First-principles data

InGaZnO$_4$ in P2/m, N-on-O substitution next to an O-site vacancy, cation-ordered, O sites with 2 Ga + 2 Zn (mean 2.03 Å) and 3 In + 1 Zn (mean 2.12 Å) neighbours, moment 0 μB in charge state +3 and 1 μB in charge state +2
functional: DD-r2SCAN
remark: one charge is never the lowest (negative U); a lower electronic state was found; the pair isn't bound at some charges; one vibration describes it poorly; such values missed their lab check
Huang–Rhys factor in charge state +3, starting from the geometry of charge state +2: 75
energy of the effective phonon mode at charge +3, 1D configuration coordinate for the +3/+2 transition: 26 meV
energy of the effective phonon mode at charge +2, 1D configuration coordinate for the +3/+2 transition: 38 meV

2-atom Mo cluster on Mo(110), with half a layer of O in threefold hollows (2×1), most stable structure found, including reactions with the surface
functional: r2SCAN+rVV10
remark: it reacts with the surface, and a lower structure may well be missing
shortest Mo-Mo distance in the cluster: 2.66 Å
nearest-neighbor distance to a surface O atom: 1.90 Å
overall charge state of the cluster from Bader charge analysis: 1.72 e
total Hirshfeld spin moment of the cluster: 0.0 μB
E$_{adh}$ (vs. isolated cluster at its as-adsorbed geometry, positive if bound): 7.89 eV

gaseous TaF4(NCO)⁻, doublet, anion of: tetrafluoro(isocyanato)tantalum
functional: ωB97X-D3(BJ)
largest F–Ta–N bond angle: 124 deg

AlMe2Cl adsorbed on α-cristobalite SiO2(101) with 2.4 OSiMe3 and 2.4 OH per nm², molecular adsorption, coverage 0.61 nm⁻²
functional: rev-vdW-DF2//r2SCAN+rVV10
remark: not checked against measurements; distant slab atoms move, so it may depend on the cell's size; one of several forms of this termination
adsorption energy relative to half a free dimethylaluminum chloride molecule, [AlMe2Cl]2: -0.35 eV

gas-phase reaction HfEtCl3 → HfHCl3 + C2H4
functional: CCSD(T)//PBE0-D3(BJ)
remark: not checked against measurements
enthalpy of reaction at 298 K: 134.2 kJ mol⁻¹

O vacancy near the o-Hf$_{0.5}$Zr$_{0.5}$O$_2$(100)/a-SiO$_2$ interface, 5.0 Å into the amorphous SiO2 from interface 1, total charge 0, reaction: Si-Si + a free H atom → Si• + H-Si, or a bridge of H
functional: RPBE
remark: one path at one site in one model; may include a change elsewhere in the stack; not checked against measurements
reverse barrier: 1.52 eV

amorphous multicomponent oxide with In, Ga and Zn cations in a mole ratio of 1:3:6, O atom (bonded to 4 Zn; 3.39 Å from the defect) at interstitial H (charge -1; as H on metal; nearest metals Zn at 1.7 Å, Zn at 1.7 Å, Zn at 2.9 Å, Ga at 3.0 Å and Zn at 3.3 Å)
functional: LAK on r2SCAN geometries
remark: such values missed their lab check; a learned potential made the glass; usually not the lowest form at this charge; includes a lasting rearrangement of the glass
NQCC C_Q for ¹⁷O: 1.81 MHz

chlorinated monoclinic HfO2(-111), with 2.3 terminal Cl and 6.9 bridging Cl per nm²
functional: r2SCAN on r2SCAN+rVV10 geometries
local electronic dielectric constant ε$_{el}$ (middle of a thin slab, out of plane): 4.6

amorphous multicomponent oxide with In, Ga and Zn cations in a mole ratio of 3:1:2, In atom (neighbours O at 2.07, 2.08, 2.16, 2.41 and 2.61 Å; H at 1.92 Å; nearest metal Zn at 3.24 Å; 1.92 Å from the defect) at an O vacancy holding one H (charge +1; as H on metal; the missing O was bonded to 3 In; nearest metals In at 2.0 Å, In at 2.0 Å, In at 2.2 Å, Ga at 3.5 Å and Zn at 3.7 Å)
functional: r2SCAN ΔSCF
remark: not checked against measurements; a learned potential made the glass; without the cell's charged background, about 0.2 eV higher per unit of positive charge
E$_B$(In 3d) − ⟨E$_B$(In 3d, defect-free film)⟩: 0.31 eV

reaction Ru(C6H6)(tmm)(g) + 8 O3(g) → Ru(s) + C6H6(g) + 4 CO2(g) + 3 H2(g) + 8 O2(g), tmm: trimethylenemethane
functional: ωB97M-V with measured sublimation enthalpies
remark: this method missed its lab check
heat of reaction at 298 K (ΔH): -33.71 eV

WC in P$\bar{6}$m2, Mn-on-W substitution, rich conditions defined by equilibrium with the elemental solids or by vacancy formation energies falling to zero, other intermetallic or compound phases disregarded
functional: r²SCAN
remark: not checked against measurements
E$_{sol}$(Mn), W-rich, μ_Mn = E$_{bulk}$(Mn): 1.59 eV
E$_{sol}$(Mn), C-rich, μ_Mn = E$_{bulk}$(Mn): 1.13 eV

gas-phase reaction PMe2(NMe2) → PMe2 + NMe2
functional: PBE0-D3(BJ)
remark: not checked against measurements
bond dissociation enthalpy (BDE) at 298 K: 276.4 kJ mol⁻¹
reaction entropy at 298 K and 1 bar: 187 J/(mol K)

wurtzite AlN in P63mc, Ti on Al's site, neutral, 1 unpaired electron, averaged over directions
functional: PBEsol (partly with r2SCAN force constants) + T-matrix and Boltzmann transport
remark: the same calculation in r2SCAN missed its lab check; leaves out scattering by the defect's spin or reorientation; the force constants are rough; sensitive to a small gap between the defect's levels
defect concentration at which κ$_{latt}$(300 K) is 10% below its defect-free value: 4.5e+18 cm^-3
defect concentration at which κ$_{latt}$(300 K) is 50% below its defect-free value: 7.9e+19 cm^-3

single Ga atom on freestanding 1H-MoS$_2$ monolayer with an S divacancy formed by removing the top and bottom S atoms of one column
functional: r2SCAN+rVV10
remark: not checked against measurements
energy barrier for passing through the monolayer from the landing site: 2.93 eV

non-crystalline In-Zn oxide of metal composition In:Zn = 1:1, In atom (neighbours O at 2.13, 2.14, 2.15, 2.21, 2.23 and 2.40 Å; nearest metal Zn at 3.01 Å; 3.5 Å from the defect) at an O vacancy (charge +1; the missing O was bonded to 3 In; nearest metals In at 1.9 Å, In at 2.1 Å, In at 2.7 Å, Zn at 3.0 Å and Zn at 3.3 Å)
functional: HSE06 on r2SCAN geometries
remark: not checked against measurements; a learned potential made the glass; this method's Ga and In couplings were 30 to 70% too small in two measured radicals; the isotropic part lacks core polarization; this form is never the stable one in HSE06
isotropic part of the ¹¹⁵In hyperfine tensor: -16.8 MHz
smallest-magnitude principal value of the ¹¹⁵In hyperfine tensor: -16.4 MHz
middle eigenvalue of the In-115 hyperfine matrix (ordered by magnitude): -17.0 MHz
largest-magnitude eigenvalue of the In-115 hyperfine matrix: -17.1 MHz

dimerized (100) face of Si$_{0.5}$Ge$_{0.5}$ (2×1 reconstruction, every dimer atom singly H-terminated), reaction Si-H* + BuSH → Si-SBu* + H2 (BuSH = butanethiol), in-plane cell area 1.22 nm²
functional: ωB97M-V//r2SCAN+rVV10
remark: r2SCAN+rVV10 missed its lab check on barriers; one random arrangement of the alloy
activation energy from the adsorbed state: 1.98 eV
ΔE$_{TS}$ (vs. separated reactants): 1.49 eV

ZnTe in F-43m, interstitial F
functional: HSE
remark: a lower state may be missing; this method missed its lab check
q$_{max}$ (stable charge states): 1 e
lowest stable charge state: -1 e

RuAl (CsCl prototype), Σ5 (310)[001] symmetric tilt GB, Mn on Al site, substitutional at an Al site 3.2 Å from the GB plane, one solute per 0.84 nm²
functional: r²SCAN
remark: not checked against measurements
ΔE$_{seg}$ from a substitutional site in bulk RuAl (negative = attractive): 0.07 eV

am-In$_2$O$_3$, In atom (bonded to 5 O; 3.23 Å from the defect) at interstitial H (charge +1; as a hydroxyl; nearest metals In at 2.9 Å, In at 2.9 Å, In at 2.9 Å, In at 3.1 Å and In at 3.1 Å)
functional: r²SCAN
remark: such values missed their lab check, which had only other elements; a learned potential made the glass
¹¹⁵In quadrupolar coupling constant C_Q: -118 MHz
η (EFG): 0.73

wurtzite GaN, Fe-on-Ga substitution next to the H interstitial, charge q = 0, electron spin 2, symmetry ≈ Cs
functional: PBEsol on HSE06 geometries
integrated spin density summed over all Fe sites: 3.33 electrons
integrated spin density summed over all Ga sites: 0.11 electrons
integrated spin density summed over all H sites: 0.02 electrons
integrated spin density summed over all N sites: 0.54 electrons

an isolated pair of neutral Ni and Pb atoms, lowest electronic state found, head-on collision, by centre-of-mass energy
functional: scalar-relativistic Hartree-Fock
remark: not checked against measurements; lacks spin-orbit coupling, which matters here
closest-approach distance at 3 eV: 2.016 Å
closest-approach distance at 10 eV: 1.715 Å
closest-approach distance at 30 eV: 1.442 Å
closest-approach distance at 100 eV: 1.156 Å
closest-approach distance at 300 eV: 0.906 Å

diamond cubic Si in Fd$\bar{3}$m, divacancy (V2), overall spin moment 1 μB when the defect charge is +1, 0 μB when it is 0
functional: HSE
remark: may be a broken-symmetry spin state; other motions may carry the capture; such barriers missed their lab check, and real ones can be far lower
Marcus electron-capture barrier, q = +1: 1.65 eV

a single Mo adatom on Cu(100) with Pt in a quarter of its top layer
functional: r2SCAN+rVV10
remark: functionals disagree on its spin; the added element's arrangement is assumed
adatom–surface-atom exchange energy: -0.577 eV

an adatom of Hf on free-standing monolayer 2H-MoTe2
functional: rev-vdW-DF2
remark: the same atoms are lower as another defect; such values missed their lab check
(1+/0) charge transition level above the VBM: 0.63 eV
(1+/0) charge transition level below the CBM: 0.48 eV
absolute (+1/0) transition level (vacuum level = 0): -4.45 eV
(0/1-) charge transition level above the VBM: 1.28 eV
(0/1-) charge transition level below the CBM: -0.18 eV
absolute (0/-1) transition level (vacuum level = 0): -3.80 eV

aqueous Si-O scission with F⁻ as the etching species (Si(OSiH$_3$)$_3$-OSiH$_3$ cluster for SiO$_2$), associative attack at 1 molar etchant, with 3 more water molecules included explicitly
functional: ωB97M-V/C-PCM//B3LYP-D4
remark: this method missed its lab check; in ωB97M-V/SMD it lies below a neighboring minimum, so is no barrier from that side
activation free energy from the separated reactants to the first transition state (Si–F bond formation) at 25 °C: 45.4 kJ mol⁻¹

a-Si$_3$N$_4$ slab terminated by NH$_2$ (4.3 nm⁻²) and NH (4.3 nm⁻²), reaction N-H* + HfCp(NMe2)3 → N-Hf(C5H5)(NMe2)2* + HNMe2 (HfCp(NMe2)3 = (cyclopentadienyl)tris(dimethylamido)hafnium) at a full inhibitor layer of butylamine (bound by BuNH2 → C4H11N*; 1.7 per nm²), less one molecule per cell,, supercell area 1.16 nm², p$_{gas}$ = 10 Pa
functional: transition-state theory on HSE06-D3(BJ)//r2SCAN+rVV10
remark: not checked against measurements; its edge-sharing tetrahedra may be unusually reactive; one patch of a glass that a learned potential made; the slab has a lower form; with estimated vibrations
lg(k/s⁻¹) for the reaction starting from the adsorbed state, 250 °C: 1.6

amorphous Si$_2$N$_2$O surface model with NH$_2$, OH and NH groups at respective areal densities of 1.7, 3.4 and 3.4 nm⁻², reaction O-H* + Ge2H6 → O-GeH2(GeH3)* + H2, in-plane cell area 1.18 nm²
functional: rev-vdW-DF2//r2SCAN+rVV10
remark: not checked against measurements; its edge-sharing tetrahedra may be unusually reactive; one patch of a glass that a learned potential made; the slab has a lower form
energy change of reaction from isolated reactants to adsorbed products: -0.23 eV
ΔE$_{rxn}$ (separated reactants → separated products): -0.18 eV
reaction energy from the separated reactants to the separated products, with the surface annealed: -0.28 eV
gaseous product desorption energy: 0.06 eV

gas-phase reaction [GaH2(OtBu)]2 → 2 GaH2(OtBu)
functional: a collision-limit estimate on CCSD(T)//PBE0-D3(BJ)
remark: not checked against measurements
log₁₀ of the upper-bound high-pressure-limit rate coefficient in s⁻¹ at 200 °C: -1.9
log₁₀ of the upper-bound high-pressure-limit rate coefficient in s⁻¹ at 300 °C: 2.0
log₁₀ of the upper-bound high-pressure-limit rate coefficient in s⁻¹ at 400 °C: 4.8

second transition state in the aqueous oxidation of the Ge-Si bond of Ge(SiH3)(OH)2-SiH3 (a cluster model of SiGe) by H2O2, 1 further explicit water, etchant at 1 mol/L, multistep oxidation; at this point: Ge-Si breaks
functional: ωB97M-V/SMD//B3LYP-D4
Ge(central)–Si(leaving) Wiberg index: 0.63
net atomic charge of the germanium centre from intrinsic atomic orbitals: 0.66 e
IAO partial charge of the leaving silicon atom: 0.73 e

amorphous In-Ga-Zn oxide (In:Ga:Zn = 5:1:3), O atom (neighbours Ga at 1.82 Å (which has 3 O), Zn at 2.01 Å (5 O), Zn at 2.02 Å (5 O), In at 2.40 Å (6 O); 2.68 Å from the defect) at an O vacancy (charge +1; the missing O was bonded to 2 In, 1 Ga and 1 Zn; nearest metals Ga at 1.8 Å, Zn at 2.0 Å, In at 2.5 Å, In at 3.0 Å and Ga at 3.5 Å)
functional: r²SCAN
remark: a learned potential made the glass; this form is never the stable one in HSE06
local s spin magnetization inside the PAW sphere: 0.003 electrons
spin-up minus spin-down p occupancy of the atom's PAW sphere: 0.056 electrons

W in Pm-3n, neutral W vacancy, the lowest of the inequivalent W sites
functional: PBEsol on rescaled r2SCAN geometries
remark: not checked against measurements
formation energy: 3.8 eV
experiment: W (Im-3m): vacancy formation energy = 3.7 eV (quenched-in residual resistivity)

adsorbate-free anatase TiO$_2$(101), ordered monolayer of the carboxylic acid C12H24O2 (R-COOH → RCOO* + H*, R = undecyl, H* on a surface anion), 1-molecule cell, 2.58 molecules/nm²
functional: optB88-vdW on rev-vdW-DF2 geometries
remark: this kind of calculation missed its lab check; such changes were mostly too negative
work function change upon coating (vacuum level shift, no band bending): -1.42 eV